Task: estimate the r²SCAN result for O interstitial in a TiN(001)/amorphous Al2O3/TiN(001) stack with 5.2 additional O per nm² (9.0 Å from the electrode's outer plane at interface 2, in the amorphous Al2O3, 8.6×10¹³ per cm²) (remark: one site in one model; includes a wider rearrangement of the stack; a lone defect's would differ; only one void was searched; not checked against measurements).
Answer: defect formation energy, EF set by the metal electrode, μ from the total energy of the O2 molecule -0.11 eV

Q: What does GGA-PBEsol give for Al on Zr's site in a stack of monoclinic ZrO2(010) between TiN(001) electrodes with 5.5 more O per nm² (3.4 Å from the electrode's outer plane at interface 1, in the monoclinic ZrO2, at a site bonded to 7 O, 9.2×10¹³ per cm²) (remark: one site in one model; the defect moves or rebonds away from this site; includes a wider rearrangement of the stack; not checked against measurements)?
A: The formation enthalpy at the electrode's Fermi energy, relative to fcc Al and hcp Zr metals is 1.69 eV.

Q: What does r²SCAN give for the F_O substitutional defect in the TiN(001)/m-HfO2(010)/TiN(001) heterostructure (7.3 Å from the electrode's outer plane at interface 1, in the monoclinic HfO2, at a site bonded to 3 Hf, 9.4×10¹³ per cm²) (remark: one site in one model; not checked against measurements)?
A: The defect formation energy for electrons exchanged with the electrode Fermi level, with respect to F2 and O2 molecules is 0.59 eV.

Task: estimate the LAK result for an O vacancy in a stack of amorphous HfO2 between Pt(111) electrodes (9.4 Å from the electrode's outer plane at interface 1, in the amorphous HfO2, at a site bonded to 4 Hf, 9.9×10¹³ per cm²) (remark: one site in one model; includes a wider rearrangement of the stack; a lone defect's would differ; run without spin; not checked against measurements).
Answer: defect formation energy, EF set by the metal electrode, μ from the total energy of the O2 molecule 2.54 eV and energy to transfer this site's O into an inner interstitial site of the electrode (negative if energetically favourable) 3.50 eV